- amorphous 1:2:1 indium-gallium-zinc oxide, Ga atom (bonded to 4 O at 1.79 to 1.91 Å) (the higher in coupling of 2 such), no defects, quench #4: LAK on r²SCAN geometries (remark: such values missed their lab check; a learned potential made the glass; the sign means little, as η is near 1) gallium-71 quadrupolar coupling C_Q 15.3 MHz